First-principles data

r2SCAN+rVV10 run on D023 TiAl₃ finished: DOS within ~0.2 eV of EF = 0.320 states/eV per atom